{"formula": "InBAsSb", "sg": "P3m1", "xc": "PET-MAD-S 1.6 (machine-learned potential)", "remark": "without LO-TO splitting", "highest zone-center phonon [cm⁻¹]": 597}
{"formula": "TaInPCl", "case": "nanosheet, biaxial in-plane strain ε = +3%", "xc": "MACE-MPA-0 (machine-learned potential)", "remark": "without LO-TO splitting", "highest zone-center phonon [cm⁻¹]": 294}
{"formula": "SnHfO4", "sg": "Cmmm", "xc": "PET-OMat-S (machine-learned potential)", "remark": "without LO-TO splitting", "highest zone-center phonon [cm⁻¹]": 737}
{"formula": "matlockite-type BaFBr", "sg": "P4/nmm", "xc": "DFT (PBEsol)", "remark": "without LO-TO splitting", "highest zone-center phonon [cm⁻¹]": 263}